Q: What does r2SCAN give for Zr at the Σ11 (113)[1-10] symmetric tilt grain boundary in fcc Al (one solute atom per 0.93 nm²) (remark: this method missed its lab check; may depend on the cell's size)?
A: The solute binding energy at the most stable site relative to a substitutional site in bulk Al, negative if bound is -0.33 eV.